First-principles data

| crystal | symmetry | theory | result |
|---|---|---|---|
| CsH2 | C2/m | DFT-r2SCAN | electron effective mass me* at 11° to [101] 0.72 mₑ; conduction-band effective mass at 23° from the c axis 0.78 mₑ; conduction-band effective mass along b 3.3 mₑ |
| C10H11Cl2NO2 | Pc | r2SCAN+rVV10 | conduction-band effective mass at 14° from the c axis 10 mₑ; effective electron mass at 14° to the a* axis 24 mₑ; conduction-band effective mass along b 24 mₑ |
| sodium thallium barium chloride NaTlBaCl6 | P312 | r2SCAN+rVV10 | electron effective mass in the ab plane 1.2 mₑ; conduction-band effective mass along c 0.83 mₑ |
| rubidium titanium bromide Rb2TiBr5 | Pmmm | r2SCAN+U+rVV10 | electron effective mass along a 4.9 mₑ; conduction-band effective mass along b 18 mₑ |
| C3H5ClN4O4 | P2_1/c | r2SCAN+rVV10 | electron effective mass me* at 7° to [10−1] 8.2 mₑ; conduction-band effective mass along b 14 mₑ; electron effective mass me* at 9° to [101] 18 mₑ |
| BLa3Se6 | Cmc2_1 | r2SCAN+rVV10 | electron effective mass along a 0.56 mₑ; conduction-band effective mass along c 2.0 mₑ; conduction-band effective mass along b 2.0 mₑ |
| B2Be2CaFKO6 | P-31c | DFT-r2SCAN | electron effective mass in the ab plane 0.69 mₑ; conduction-band effective mass along c 0.45 mₑ |
| KRbSe3Si | C2/m | r2SCAN+rVV10 | conduction-band effective mass along b 0.65 mₑ; electron effective mass me* at 21° to [101] 0.68 mₑ; electron effective mass me* at 2° to [10−1] 2.6 mₑ |